PET-OMat-S+D3(BJ) (machine-learned potential) gives TaV3O10 in P1 a Hill shear modulus of 67.92 GPa, a Hill-averaged Young's modulus of 170.6 GPa, a maximum phonon frequency at Γ (simulation cell) of 924.6 cm^-1, an E<sub>mix</sub> (ref. Ta<sub>2</sub>O<sub>5</sub> and V<sub>2</sub>O<sub>5</sub>, both C2/c) of 7.065 meV per atom, a ν (Hill average) of 0.256 and a longitudinal sound velocity v<sub>l</sub> (polycrystalline) of 6.203 km s⁻¹.

DFT (PBEsol) predicts that tetragonal Y<sub>3</sub>NbRu<sub>4</sub> in P4/mmm has a Hill shear modulus of 62.41 GPa, a Hill-averaged Young's modulus of 164.4 GPa, an elastic stiffness coefficient c<sub>11</sub> of 276.6 GPa, an elastic stiffness coefficient c<sub>12</sub> of 90.98 GPa, an elastic stiffness coefficient c<sub>13</sub> of 92.84 GPa and an elastic stiffness coefficient c<sub>33</sub> of 243.1 GPa.

r2SCAN meta-GGA gives NaCl-type SnSe a Hill shear modulus of 32.02 GPa, a Hill-averaged Young's modulus of 79.94 GPa, an elastic stiffness coefficient c<sub>11</sub> of 135.7 GPa, an elastic stiffness coefficient c<sub>12</sub> of 11.48 GPa, an elastic stiffness coefficient c<sub>44</sub> of 19.86 GPa and a maximum phonon frequency at Γ (simulation cell) of 80.25 cm^-1. Experiment gives SnSe (Pnma) a Young's modulus of 26.4 GPa (ultrasonic pulse echo). Experiment gives SnSe (α, Pnma) a shear modulus of 16 GPa.

PET-MAD-S 1.6 (machine-learned potential) predicts that Mo2Al in I4/mmm has a Hill shear modulus of 91.32 GPa, a Hill-averaged Young's modulus of 233.2 GPa, an elastic stiffness coefficient c<sub>11</sub> of 319.6 GPa, an elastic stiffness coefficient c<sub>12</sub> of 105.6 GPa, an elastic stiffness coefficient c<sub>13</sub> of 123.3 GPa and an elastic stiffness coefficient c<sub>33</sub> of 235.4 GPa.